{"compound": "hexagonal wurtzite ZnO with 2.08% anion-site S doping", "system": "Zn48O47S periodic cell, no epitaxial constraint, relaxed lattice", "method": "DFT-r2SCAN", "remark": "the same calculation in r2SCAN+rVV10 missed its lab check", "electronic dielectric constant in the basal plane": 4.38, "ε∞ (E ∥ c)": 4.45}
{"compound": "the reaction Nb(CH3)Cl* → NbCl* + CH3* on Si-terminated NbSi2(10-12)", "method": "rev-vdW-DF2", "remark": "this method missed its lab check", "intrinsic activation energy of the surface step, from the adsorbed reactant [eV]": 0.57}
{"compound": "Ru", "space_group": "P63/mmc", "system": "V on Ru's site at the prismatic ⟨a⟩ edge dislocation, Burgers vector 1/3⟨11-20⟩, line along [0001], glide plane (1-100), one defect per 8.5 Å of line", "method": "DFT-PBEsol", "remark": "the same calculation in r2SCAN missed its lab check in other metals", "dislocation binding energy E_b (E_b > 0 means attraction) [eV]": 0.54}
{"compound": "TiO2 (anatase, (101) surface, no adsorbates)", "system": "ordered monolayer of the alcohol C8H18O (R-OH → RO* + H*, R = octyl, H* on a surface anion), areal density 5.17 nm⁻², 2-molecule supercell", "method": "rev-vdW-DF2", "remark": "this kind of calculation missed its lab check; such tilts were far too large; protons moved, so the layer isn't quite the equation's product", "average tail tilt angle from the surface normal [°]": 27.5}
{"compound": "gas-phase reaction SiCl(CH3)3 + HOSiH2OSiH2OH → Si(CH3)3(OSiH2OSiH2OH) + HCl", "system": "second reactant: a molecular model of a pair of neighbouring silanols; surface modeled: silica", "method": "ωB97M-V//ωB97X-D3(BJ)", "remark": "not checked against measurements; a proton relay through the neighboring OH wasn't searched, and can be far lower", "activation enthalpy ΔH‡ at 298 K for the singlet pathway from isolated reactants [kJ mol⁻¹]": 80.6}
{"compound": "two-atom system of uncharged Mg and In in free space", "system": "pair energy minus the sum of the isolated-atom energies, lowest state found", "method": "scalar-relativistic MP2", "remark": "not checked against measurements", "E_int at R = 0.5 Å [eV]": 1126.8, "E_int at R = 0.6 Å [eV]": 645.4, "E_int at R = 0.7 Å [eV]": 397.4, "E_int at R = 0.8 Å [eV]": 257.3, "E_int at R = 0.9 Å [eV]": 164.2, "E_int at R = 1 Å [eV]": 103.4}
{"compound": "gas-phase formation of MoF5I and AlFI2 from MoF6 and AlI3 via ligand exchange", "method": "ωB97M-V//ωB97X-D3(BJ)", "remark": "not checked against measurements", "heat of reaction ΔH at 298 K [kJ mol⁻¹]": 15.4, "Gibbs free energy change for the reaction at 100 °C and 1 bar [kJ mol⁻¹]": 4.7, "Gibbs free energy change for the reaction at 200 °C and 1 bar [kJ mol⁻¹]": 1.8, "Gibbs free energy change for the reaction at 300 °C and 1 bar [kJ mol⁻¹]": -1.1, "Gibbs free energy change for the reaction at 400 °C and 1 bar [kJ mol⁻¹]": -4.1}
{"compound": "amorphous Al2O3 with 7.2 OH/nm²", "system": "reaction [C4H12NSi]* + Mo(C6H6)2 → [C4H12NSi]Mo(C6H6)* + C6H6 at a full inhibitor layer of bis(dimethylamino)dimethylsilane (bound by SiMe2(NMe2)2 + H* → SiC4H12N* + C2H7N; 1.8 per nm²), slab cell with a surface area of 1.11 nm²", "method": "HSE06-D3(BJ)//r2SCAN+rVV10", "remark": "not checked against measurements; from a constrained structure, not a true saddle; one patch of a glass that a learned potential made; the slab has a lower form; the true top may be higher", "activation barrier from the adsorbed state [eV]": 2.63}
{"compound": "bare Si(100), with buckled dimers (p(2×2))", "system": "surface Si atom (bonded to 3 Si, and to Si of the adsorbate; 0.3 Å below the adsorbate-free surface's top heavy atom) beside reacted SiBr4 (split into Br3Si (on Si) and Br (on Si)), coverage 0.85 per nm²", "method": "r2SCAN on r2SCAN+rVV10 geometries", "remark": "other products may be lower", "ground-state Bader charge of Si [e]": 0.33, "Bader charge of Si with the core hole (hole charge included) [e]": -1.44}
{"compound": "surface-bound AlH(CH3)Cl on aluminum-terminated θ-CuAl2(001)", "method": "detailed balance with unit sticking on r2SCAN+rVV10//rev-vdW-DF2", "remark": "the same calculation in rev-vdW-DF2 missed its lab check on binding energies", "log10 of the desorption rate constant in s⁻¹ at 200 °C": -2.5, "log10 of the desorption rate constant in s⁻¹ at 300 °C": 1.0, "log10 of the desorption rate constant in s⁻¹ at 400 °C": 3.3}
{"compound": "cyclo[C(CH2CH2)CHCHCHCH](ads) on Mo(110)", "method": "optB88-vdW//rev-vdW-DF2", "remark": "the same calculation in rev-vdW-DF2 missed its lab check", "formation energy ΔE_f with respect to gaseous CH4 and H2 [eV]": 4.82}
{"compound": "cyclo[CH(SiCl2)CHCHCHCH]/TiSi(210) (Si termination, b < c < a)", "method": "RPBE//rev-vdW-DF2", "remark": "the same calculation in rev-vdW-DF2 missed its lab check", "energy of formation from HCl(g), SiH4(g), CH4(g) and H2(g) [eV]": 4.83}
{"compound": "O-deficient site (V_O) with added F close to the a-Al2O3/a-SiO2 interface", "system": "1.2 Å deep in a-Al2O3, measured from interface 1", "method": "DFT-r2SCAN", "remark": "one site in one model; not checked against measurements", "E_b (positive if bound) vs. interstitial F 5.1 Å into amorphous Al2O3, E_F at the conduction band minimum of amorphous Al2O3 [eV]": -1.33}
{"compound": "dissociative ionization of gaseous RhOCl into RhCl + O⁺ + 2 e⁻ by electron impact", "method": "CCSD(T)//ωB97X-D3(BJ)", "remark": "not checked against measurements; a large triples correction", "E_th (thermochemical, 0 K) [eV]": 17.46}
{"compound": "the gas-phase dissociative ionization e⁻ + Ir(PMe3) → Ir⁺ + PMe3 + 2 e⁻", "method": "PBE0-D3(BJ)//ωB97X-D3(BJ)", "remark": "not checked against measurements; a ground state's spin is unsure", "E_th (thermochemical, 0 K) [eV]": 11.59}
{"compound": "BN monolayer on a polar single-layer CuInP2Se6 substrate", "system": "√7×√7 on 1×1 cells, rotated by 19°, the polar layer strained to fit, as the polar layer's dipole switches from away from BN to toward it", "method": "optB86b-vdW", "remark": "not checked against measurements", "change in total energy per unit area [meV/Å²]": -0.96, "change in the electric potential rise from the lower to the upper vacuum region [V]": 0.640, "change in ΔE_V (E_V of BN minus E_V of the polar layer) [eV]": -0.279, "average ESP shift at BN sites relative to polar-layer sites [V]": 0.328}
{"compound": "two-atom system of uncharged Cd and Re in free space", "system": "lowest state found, V(r)/(Z_1Z_2e²/4πε_0r)", "method": "scalar-relativistic r2SCAN", "remark": "not checked against measurements", "screening function at r = 0.9 Å": 0.00748, "screening function at r = 1 Å": 0.00516}
{"compound": "NH2/NH-terminated amorphous Si3N4 (4.3 NH2/nm², 4.3 NH/nm²)", "system": "bis(ethylcyclopentadienyl)ruthenium adsorbed on a full inhibitor layer of 1,2,4-triazole (bound by triazole + NH2* → C2H2N3* + NH3; 3.4 per nm²), less one molecule per cell,, 1.16 nm² periodic slab, gas held at 10 Pa", "method": "transition-state theory on optB88-vdW//r2SCAN+rVV10", "remark": "not checked against measurements; one patch of a glass that a learned potential made; the slab has a lower form; with estimated vibrations", "log10 of the equilibrium fractional coverage of the molecular (non-dissociated) precursor state at 250 °C, ignoring its reactions": -2.1}
{"compound": "BO* + * → B* + O* on Co/Si-terminated CoSi(100), with * a surface site", "method": "harmonic transition-state theory on RPBE//rev-vdW-DF2", "decadic logarithm of the forward rate coefficient in s⁻¹ at 200 °C": -4.7, "decadic logarithm of the forward rate coefficient in s⁻¹ at 300 °C": -1.6, "decadic logarithm of the forward rate coefficient in s⁻¹ at 400 °C": 0.5, "base-10 logarithm of the per-site reverse rate constant in s⁻¹ at 300 °C and unit coverages": 12.3}
{"compound": "gas-phase dissociative electron attachment e⁻ + Se(SiMe3)Cl → Se(SiMe3)⁻ + Cl", "method": "r2SCAN-D4//ωB97X-D3(BJ)", "remark": "not checked against measurements", "E_th (thermochemical, 0 K) [eV]": 0.22}
{"compound": "O interstitial in amorphous InGaZnO4", "system": "at a site where it rests at charge 0 as a peroxide ion, with O bonded to Ga at 1.96 Å, Zn at 2.07 Å, In at 2.38 Å, and O bonded to Ga at 2.05 Å, Ga at 2.12 Å, In at 2.38 Å, Fermi level at the conduction band minimum, against ½O2", "method": "DFT-HSE06", "remark": "a learned potential made the glass; not checked against measurements, and a related check on crystals missed; one site in one model; includes a lasting rearrangement of the glass", "defect formation energy, q = -2 [eV]": -1.41}
{"compound": "solid Zn(tmeda)Cl2", "system": "molecular solid crystallizing in P21/c, primitive cell containing 4 formula units", "method": "r2SCAN+rVV10//rev-vdW-DF2", "remark": "the same calculation in rev-vdW-DF2 missed its lab check on differences between like compounds", "energy of sublimation in the static-lattice approximation [kJ mol⁻¹]": 132.0, "subl. enthalpy (298 K) [kJ mol⁻¹]": 126.1}
{"compound": "MeSH adsorbed on bare Rh(111)", "system": "molecularly adsorbed at 1.01 per nm²", "method": "rev-vdW-DF2", "remark": "at best metastable, as a reacted form is lower in r2SCAN+rVV10", "length of the shortest adsorbate-to-surface S-Rh bond [Å]": 2.26}
{"compound": "clean (100) facet of the cubic polymorph of TaN (distorted structure)", "system": "Cl atom (in Cl2HSi; bonded to Si, and to Ta of the surface; one of 2 alike) of reacted SiHCl3 (split into Cl2HSi (on Ta) and Cl (on Ta)), θ = 0.65 nm⁻²", "method": "r2SCAN on r2SCAN+rVV10 geometries", "remark": "the thin slab distorts; the surface is metastable, as it has a lower form; other products may be lower", "ground-state Bader charge of Cl [e]": -0.74, "Bader charge of Cl with the core hole (hole charge included) [e]": -0.09, "change in adsorbate Bader electron population from the ground state to the core-hole state (overestimates electron transfer)": 0.54}
{"compound": "the gas-phase reaction AlH2(NEtMe) → AlH2(NHMe) + C2H4", "method": "PBE0-D3(BJ)", "imaginary frequency of the transition state (absolute value) [1/cm]": 380, "r‡(C···H), breaking [Å]": 1.906, "r‡(N···C), breaking [Å]": 1.575, "forming N-H bond length in the transition state [Å]": 1.089}
{"compound": "amorphous oxide of In and Zn in the atomic ratio 1:1", "system": "O atom (bonded to 3 In and 1 Zn at 1.95 to 2.28 Å), pristine, quenched model 2", "method": "LAK on r2SCAN geometries", "remark": "such values missed their lab check; a learned potential made the glass", "C_Q(¹⁷O) [MHz]": -1.93}
{"compound": "SiH3Me adsorbed on α-cristobalite SiO2(101) with 4.9 single silanols per nm²", "system": "molecularly adsorbed at 0.61 per nm²", "method": "HSE06-D3//r2SCAN+rVV10", "remark": "the same calculation in r2SCAN+rVV10 missed its lab check", "adsorption energy, negative when adsorption is favourable [eV]": -0.37}
{"compound": "amorphous In-Ga-Zn-O (In:Ga:Zn = 1:2:1)", "system": "Zn atom (bonded to 4 O; 3.55 Å from the defect) at an O vacancy holding one H (charge +1; as H on metal; the missing O was bonded to 1 In, 1 Ga and 1 Zn; nearest metals Ga at 1.8 Å, In at 2.1 Å, Zn at 2.5 Å, Ga at 2.8 Å and Zn at 3.4 Å)", "method": "DFT-r2SCAN", "remark": "not checked against measurements; a learned potential made the glass; without the cell's charged background, about 0.2 eV higher per unit of positive charge; with the core hole its sign may differ", "initial-state Zn 1s core-level binding energy shift relative to the Zn average in the defect-free film [eV]": -0.07, "change in the atom's initial-state Zn 1s binding energy on introducing the defect [eV]": 0.14}
{"compound": "free-standing (010) slab of nonpolar orthorhombic (Pbcn) Hf0.5Zr0.5O2 with 6 cation layers", "system": "orientation given in the axes of a 4.9 × 5.7 × 5.2 Å cell, Hf planes alternating with Zr planes, both faces clean", "method": "r2SCAN+rVV10", "remark": "not checked against measurements", "cation interlayer distance d_1,2, counted from the higher-vacuum-level face [Å]": 2.794, "cation interlayer distance d_2,3, counted from the higher-vacuum-level face [Å]": 2.833, "cation interlayer distance d_3,4, counted from the higher-vacuum-level face [Å]": 2.834, "cation interlayer distance d_4,5, counted from the higher-vacuum-level face [Å]": 2.826, "cation interlayer distance d_5,6, counted from the higher-vacuum-level face [Å]": 2.771}
{"compound": "V2GeC MAX phase", "system": "r2SCAN-optimized geometry", "method": "LAK", "mean Fermi velocity v_F [×10⁵ m/s]": 4.13}
{"compound": "the reaction TiBr4(g) + 13 AlH(CH3)2(g) → Al3Ti(s) + 6 Al(CH3)3(g) + 4 Al(CH3)2Br(g) + 13/2 H2(g)", "method": "CCSD(T) with measured sublimation enthalpies and rev-vdW-DF2's formation energy of the solid", "enthalpy of reaction at 298 K [eV]": -7.81}
{"compound": "wz-AlN:Ca,Hf with 8.33% Ca and 8.33% Hf as percentages of all cation sites", "system": "film orientation (0001), +2% biaxial strain, Al40Ca4Hf4N48 simulation cell, one quasi-random structure", "method": "r2SCAN+rVV10", "effective coordination number (ECN) of Al": 3.9, "average bond length of Al [Å]": 1.917, "effective coordination number (ECN) of Ca": 4.1, "average bond length of Ca [Å]": 2.275, "effective coordination number (ECN) of Hf": 4.1, "average bond length of Hf [Å]": 2.068}